First-principles data

Calculations on a freestanding (110)-oriented tetragonal HfO2 (P42/nmc) thin film with a thickness of 8 cation layers (indexing cell 3.6 Å × 3.6 Å × 5.2 Å, H2O uptake of 2 per 26 Å² per side) with r2SCAN+rVV10 (remark: this method missed its lab check; it may have no barrier to the lower form; only metastable) yield a surface energy (mean of both faces, relative to the crystal and free H2O at 0 K) of -0.2 J/m² and an energy change from the bare film (per H2O taken up, negative if favorable) of -1.951 eV.
With DFT-LDA, we obtain for wurtzite Al0.75Sc0.25N with Ca on 4.17% of the cation sites and Zr on 4.17% of the cation sites (stress-free, one quasi-random Al32Sc12Zr2Ca2N48 cell) (remark: not checked against measurements) a lattice constant a of 3.255 Å and a lattice constant c of 4.956 Å.
With ωB97X-D3(BJ), we obtain for gaseous SiCl3(dmp) (name: trichloro(3-dimethylaminopropyl)silane) a shortest Si-Cl distance (center to ligand) of 2.037 Å, a longest Si-Cl distance (center to ligand) of 2.061 Å, a Si-C distance (center to ligand) of 1.856 Å, a Si-N distance of 3.050 Å, a smallest C-Si-Cl angle of 104 degrees and a largest C-Si-Cl angle of 117 degrees.
With optB88-vdW//rev-vdW-DF2, we obtain for *CF3C(O)2CHC(O)CF(O)O → *CF3C(O)2CHC(O)CFO + *O over Cu(111) (remark: not checked against measurements) a reaction energy (each species adsorbed separately) of -0.67 eV.